Calculated properties

amorphous SiO2 with 4.1 OH per nm², etch step (*O)3Si(OH) + HF(g) → (*O)3SiF + H2O(g) (HF replacing OH), at a site where one Si atom starts bonded to O at 1.60, O at 1.63, O at 1.64, O at 1.64 Å, 1.45 nm² cell | transition-state theory on r2SCAN+rVV10 (remark: this method missed its lab check on barriers; one patch of a glass that a learned potential made; one site of one small amorphous model; the surface is metastable, as it has a lower form) | log10 of the rate constant (s⁻¹) from the adsorbed state at 25 °C: -9.0 | log10 of the rate constant (s⁻¹) from the adsorbed state at 250 °C: 0.1 | log10 of the rate constant (s⁻¹) from the adsorbed state at 600 °C: 4.9